DFT results

## out-diffusion of N toward the Si/Ti-terminated C54 TiSi₂(131) surface, axes a < b < c, 1.4 N atoms/nm², from its most stable site 2.15 to 4.3 Å deep to that up to 2.15 Å deep
RPBE on rescaled rev-vdW-DF2 geometries results
remark: not checked against measurements; not the effective barrier, as the route passes a lower minimum that would trap the atom
energy of the saddle point relative to the starting site, without zero-point energy: 0.68 eV